Calculated properties

Crystal  System  Functional  Remark  TS energy shift, covered minus clean surface, gas-referenced [eV]
the reaction H2* → 2 H* on Si-terminated C54-TiSi2(111) precovered with 8.8 Si per nm²  1.36 nm² cell  optB88-vdW//rev-vdW-DF2  the same calculation in rev-vdW-DF2 missed its lab check on clean surfaces' barriers; DFT didn't follow the whole path; it binds differently on the clean surface  0.54